Calculated properties

Calculations on a neutral manganese vacancy defect in 4H-Ba0.5Sr0.5MnO3 (40-atom host supercell) with DFT (PBEsol) (remark: not the ground state) yield a mean outward shift of the defect site's first shell of neighbours of 0.137 Å and a largest shift of a host atom of 0.338 Å.